Computed values

We ran r²SCAN on triclinic CrNa<sub>6</sub>F<sub>12</sub> (P-1, triclinic) (remark: the magnetic order is undecided) and found that its maximum local magnetic moment is 1.03 Bohr magnetons and its magnetisation μ<sub>0M</sub> is 0.00 T.

When orthorhombic Sn<sub>3</sub>SiO<sub>8</sub> (Immm, orthorhombic) is calculated with r²SCAN, the computed bandgap is 2.29 eV.

When tetragonal Ga<sub>2</sub>GeO<sub>5</sub> (I4<sub>1</sub>/amd, tetragonal) is calculated with r²SCAN, the magnetization M is 0.00 μ_B/atom.

When the (101) surface plane of tetragonal Ga<sub>6</sub>Y (P4/nbm, tetragonal) is calculated with r²SCAN, the specific surface energy is 0.87 J m⁻².

When tetragonal Ta<sub>2</sub>NiO<sub>6</sub> (P4<sub>2</sub>/mnm, tetragonal) is calculated with HSE06, on the structure from r2SCAN+U, the high-frequency dielectric constant is 4.81.

We ran r²SCAN on orthorhombic Ga<sub>3</sub>Hf<sub>2</sub> (Fdd2, orthorhombic) and found that its magnetization M is 0.00 μ_B/atom.

We ran r2SCANh on monoclinic Nb<sub>7</sub>LiO<sub>12</sub> (P2<sub>1</sub>/c, monoclinic) and found that its maximum local magnetic moment is 0.31 Bohr magnetons, its magnetisation μ<sub>0M</sub> is 0.00 T and its energy gain of the FM state over the most stable alternative spin configuration is -32 meV per magnetic atom.

We ran strained cells' levels (r2SCAN, without spin-orbit coupling) on trigonal PdSrTeO<sub>6</sub> (P-31c, trigonal) (temperature: 600, bands: hse06, carriers: electrons, doping: 19) and found that its conduction-band deformation potential is 3.3 eV.

When hexagonal SnMg<sub>7</sub> (P-6m2, hexagonal) is calculated with r²SCAN, the cell volume per atom is 22.5 Å³ per atom.

We ran r²SCAN on ScInS3 (Cmc21) and found that its cell volume per atom is 24.1 Å³ per atom.

We ran r2SCAN+rVV10 on cubic Ni<sub>3</sub>Zr<sub>3</sub>Sb<sub>4</sub> (I-43d, cubic) and found that its magnetization M is 0.00 μ_B/atom.

When LiSrSb (Pnma) is calculated with r2SCAN's bands fitted to HSE06's (with spin-orbit coupling), the energy gap E<sub>g</sub> of the band structure used, at the HSE06+SOC level is 0.98 eV.